{"compound": "CH3CHCH2 adsorbed on the Si-terminated (112) surface of tetragonal MoSi2", "method": "optB88-vdW//rev-vdW-DF2", "remark": "the same calculation in rev-vdW-DF2 missed its lab check", "adsorption energy (negative if bound) [eV]": -1.26, "formation energy (against CH4(g) and H2(g)) [eV]": 1.54}
{"compound": "Si0.5Ge0.5(100)-(2×1), with one Cl on each dimer atom", "system": "recoil ejection of GeCl from the surface, kick along the outward normal to the group GeCl as a whole, which has 1 Ge-Ge and 2 Ge-Si bonds to the surface and whose Ge lies 2.07 Å below the highest atom, 1.22 nm² cell at 0 K, one trajectory after a recoil of 7.664 eV", "method": "r2SCAN molecular dynamics", "largest displacement in the slab (as the GeCl comes clear) [Å]": 1.21}
{"compound": "alpha-Si3N4", "system": "Gd on the Si site, 6c Wyckoff site, 4 N neighbors, mean distance 1.74 Å", "method": "r²SCAN", "Bader charge of the Gd atom (defect charge +1) [e]": 2.06, "Bader charge of the Gd atom (defect charge -1) [e]": 1.95}
{"compound": "gas-phase reaction Ti(NEtMe)4 → Ti(NHMe)(NEtMe)3 + C2H4", "method": "r2SCAN-D4//PBE0-D3(BJ)", "remark": "not checked against measurements", "reaction enthalpy at 298 K [kJ/mol]": 85.1}
{"compound": "the gas-phase abstraction SnCl4 + CH3 → SnCl3 + CH3Cl", "method": "r2SCAN-D4//ωB97X-D3(BJ)", "reaction enthalpy at 298 K [kJ/mol]": 0.0}
{"compound": "Ce-doped polar orthorhombic HfO2 (Pca2₁) with Ce on 25% of cation sites", "system": "mechanically free, single Hf24Ce8O64 SQS, monodomain, long axis as 1, polarization as 3, sign of P taken from the fluorite reference", "method": "HSE06", "remark": "not checked against measurements", "elastic constant C11 [GPa]": 317, "elastic constant C22 [GPa]": 402, "elastic constant C33 [GPa]": 398, "elastic constant C23 [GPa]": 145, "elastic constant C13 [GPa]": 110, "elastic constant C12 [GPa]": 137}
{"compound": "perovskite cell of 8 CaTiO3 units with co-substitution of 1 Ti by Nb and 1 O by N", "system": "zero-stress geometry in P1, lowest-energy atomic arrangement found, axes chosen so that a_pc ≤ b_pc ≤ c_pc", "method": "LDA", "remark": "not checked against measurements; functionals disagree on how polar it is; includes local shifts around the defects", "mean polar displacement of Ti along a [Å]": 0.020, "mean polar displacement of Ti along b [Å]": 0.017, "mean polar displacement of Ti along c [Å]": 0.026}
{"compound": "gas-phase reaction AlH2Cl → AlCl + H2", "method": "optB88-vdW//PBE0-D3(BJ)", "remark": "the same calculation in ωB97M-V missed its lab check on main-group barriers", "activation enthalpy at 298 K (one step) [kJ/mol]": 289.2}
{"compound": "unsupported 6-cation-layer ZrO2 (100) slab cleaved from the monoclinic P21/c phase", "system": "O → 2 F substitution, 1 per 28 Å² on each side", "method": "r2SCAN+rVV10", "remark": "not checked against measurements", "change from the bulk in the spacing between cation layers 1 and 2 (counted from the surface, mean of both faces) [%]": 0.9, "change from the bulk in the spacing between cation layers 2 and 3 (counted from the surface, mean of both faces) [%]": 0.1, "change from the bulk in the spacing between cation layers 3 and 4 (counted from the surface, mean of both faces) [%]": -0.2}
{"compound": "rupture of the Ge–H bond of the Ge model cluster GeH(GeH3)2–H by NH3(aq)", "system": "direct mechanism with no adduct intermediate, 3 additional explicit waters, etchant concentration 1 mol/L", "method": "LC-ωPBE-D3(BJ)/SMD//B3LYP-D4", "remark": "this method missed its lab check; ωB97M-V's barriers for Ge and SiGe are far above those from measured etch rates", "Gibbs energy barrier at 25 °C (largest rise from the reactants or any minimum reached first) [kJ/mol]": 175.4, "log10 of the Eyring rate per bond in s⁻¹ (25 °C, 1 mol/L of etchant)": -17.9}
{"compound": "gaseous TiCpF⁻", "system": "quartet, anion of: (cyclopentadienyl)fluorotitanium", "method": "PBE0-D3(BJ)//ωB97X-D3(BJ)", "remark": "the doublet is spin-contaminated, so the true gap may differ much; a ground state's spin is unsure", "electronic energy of the doublet relative to the quartet [eV]": 0.31}
{"compound": "a Si dangling bond (backed by two Si and one Ge) with added H near the interface of HfO2/SiO2 on Si0.75Ge0.25(001) strained to Si", "system": "0.5 Å into the Si0.75Ge0.25 from interface 1, the upper (001) face of Si0.75Ge0.25 against SiO2", "method": "r²SCAN", "remark": "one site in one model; this method missed its lab check", "Si-H bond length (charge state 0) [Å]": 1.492, "harmonic Si-H stretch wavenumber (charge state 0) [cm-1]": 2162, "anharmonic Si-H stretch wavenumber (charge state 0) [cm-1]": 2092, "harmonic Si-D stretch wavenumber (charge state 0) [cm-1]": 1556, "anharmonic Si-D stretch wavenumber (charge state 0) [cm-1]": 1519}
{"compound": "gaseous GeEtCl3", "method": "PBE0-D3(BJ)", "dipole moment [D]": 3.05, "HOMO energy [eV]": -8.92, "theoretical HOMO-LUMO gap [eV]": 7.58, "zero-point energy [kJ/mol]": 183.9, "standard entropy at 298 K [J/(mol K)]": 403, "harmonic wavenumber of the strongest infrared band [cm-1]": 432}
{"compound": "gas-phase ion-pair formation e⁻ + Zn(NHMe)2 → Zn(NHMe)⁻ + NHMe⁺ (rearranged) + e⁻", "method": "ωB97M-V//ωB97X-D3(BJ)", "remark": "not checked against measurements", "thermochemical threshold energy at 0 K [eV]": 7.94}
{"compound": "bare Cu(111)", "system": "surface Cu atom (bonded to H and 9 Cu, and to Si of the adsorbate; 0.1 Å above the adsorbate-free surface's top heavy atom; one of 2 alike) beside intact adsorbed SiH3Me, coverage 1.14 per nm²", "method": "r2SCAN ΔSCF on r2SCAN+rVV10 geometries", "remark": "its lab check passed, but had no case like this", "core-level Cu 2p3/2 binding energy (from the Fermi level, calibrated to one measured line) [eV]": 933.35, "core-level Cu 2p3/2 binding-energy shift (relative to the substrate's own line) [eV]": 0.54, "initial-state part of the Cu 2p3/2 shift (relative to the substrate's own line) [eV]": 0.76, "final-state (screening) part of the Cu 2p3/2 shift (relative to the substrate's own line) [eV]": -0.22}
{"compound": "gaseous Ni(CO)(CNMe)", "system": "name: carbonyl(methyl isocyanide)nickel", "method": "ωB97M-V without VV10//ωB97X-D3(BJ)", "dipole moment [D]": 6.49}
{"compound": "Σ41 (443)[1-10] symmetric tilt grain boundary in fcc Al", "method": "PBEsol", "remark": "not checked against measurements", "work of separation [J/m²]": 1.64}
{"compound": "La–Ge co-doped polar o-phase Hf0.5Zr0.5O2 (Pca2_1) with La on 6.25% and Ge on 3.12% of cation sites, compensated by vacancies on 1.56% of O sites", "system": "fully relaxed, single Zr15Hf14La2GeO63 SQS", "method": "r²SCAN", "remark": "not checked against measurements", "mean optical permittivity": 4.79}
{"compound": "Ru(0001) (clean surface)", "system": "1,2-ethanedithiol adsorbed, 1.01 nm² supercell", "method": "optB88-vdW//r2SCAN+rVV10", "remark": "not checked against measurements", "molecular adsorption energy (negative if bound) [eV]": -2.36}
{"compound": "the gas-phase dissociation GeHI2⁺ → GeHI + I⁺", "method": "ωB97M-V//ωB97X-D3(BJ)", "remark": "not checked against measurements", "dissociation energy at 0 K [eV]": 4.00}
{"compound": "Pbcn-phase Hf0.5Zr0.5O2 with Y and Ta substituting 3.12% and 3.12% of the cations, respectively", "system": "fully relaxed, single Hf15Zr15YTaO64 SQS", "method": "r²SCAN", "remark": "not checked against measurements", "shortest edge of the pseudocubic cell [Å]": 4.952, "middle edge of the pseudocubic cell [Å]": 5.232, "longest edge of the pseudocubic cell [Å]": 5.735}
{"compound": "SiGe (F-43m) with Sb on 6.25% of the Ge sites (1.5×10²¹ cm⁻³)", "system": "ordered alloy, periodic array of neutral dopants, at the undoped r2SCAN lattice, no spin-orbit coupling", "method": "LAK on r2SCAN geometries", "remark": "not checked against measurements; the sampled k-points may miss some valleys", "Fermi level above the conduction band edge [eV]": 0.345}
{"compound": "quartz (SiO2)", "space_group": "P3221", "system": "complex formed by Sn on the Si site and C on the Si site, charge 0, C1 symmetry, local vibrational mode: the 2nd highest of 5, in a phonon gap", "method": "r²SCAN", "remark": "the structure may be metastable in r2SCAN", "angle of the motion from the c axis (for the defect's C) [degrees]": 32}
{"compound": "amorphous multicomponent oxide with In, Ga and Zn cations in a mole ratio of 10:1:1", "system": "O atom (bonded to 4 In; 3.37 Å from the defect) at an O vacancy (charge +2; the missing O was bonded to 3 In; nearest metals In at 2.1 Å, In at 2.3 Å, In at 2.5 Å, In at 2.9 Å and In at 3.4 Å)", "method": "r²SCAN", "remark": "such values missed their lab check; a learned potential made the glass; the sign means little, as η is near 1", "quadrupole coupling C_Q of ¹⁷O [MHz]": -2.28, "field-gradient asymmetry η": 0.97}